tetragonal NbGe2 (niobium digermanide) (I4/mmm) was studied in HSE06, where its incompressibility equals 159 GPa.
Within r2SCAN, monoclinic ordered Ga0.25Al0.75Sb (Cm) is found to have an incompressibility of 55 GPa.
orthorhombic Na2GeBrCl3 (Amm2) was studied in LDA, where its incompressibility equals 24 GPa.
Within PET-MAD-S 1.6 (machine-learned potential), MgAgGaTe3 (Cm) is found to have an incompressibility of 41 GPa.
orthorhombic KTlInTaSe4 (I222) was studied in PBEsol, where its incompressibility equals 21 GPa.
Within PET-OMat-S (machine-learned potential), tetragonal Ti3W2Al (P4/mmm) is found to have an incompressibility of 149 GPa.
monoclinic Ca2Ge3O8 (C2/m) was studied in rigid-ion Morse (force field), where its incompressibility equals 149 GPa.
Within PBEsol, tetragonal LiCuHgSnS4 (I-4) is found to have an incompressibility of 54 GPa.
monoclinic Ba2HfZrP4 (P2/m) was studied in MACE-MPA-0 (machine-learned potential), where its incompressibility equals 71 GPa.
In3Al3P5N (P3m1) was studied in PET-MAD-S 1.6 (machine-learned potential), where its incompressibility equals 80 GPa.
Within PBEsol, orthorhombic YRhPt (Imma) is found to have an incompressibility of 179 GPa.
LaPbSbO6 (P312) was studied in MACE-MPA-0+D3(BJ) (machine-learned potential), where its incompressibility equals 114 GPa.